Computed values

compound; symmetry; case; method; energy relative to the unstrained structure [meV/atom]; mean biaxial stress (tension positive) [GPa]
InAlO3; R3m; -1.5% biaxial strain in the (0001) plane; GGA-PBEsol; 6.046; -5.727